First-principles data

Formula & Symmetry & Case & Method & Result \\
\hline
La3CoWO6S3 & P63/m & W vacancy & r²SCAN with HSE06 band edges & unpaired electrons (charge -5) 1; unpaired electrons (charge -6) 0.00 \\
lanthanum indate & P6$_3$/mmc & (10$\bar{1}$1) slab, half a layer of La termination above 2 O & r2SCAN & outer atoms move out from slab middle (La) -0.23 Å \\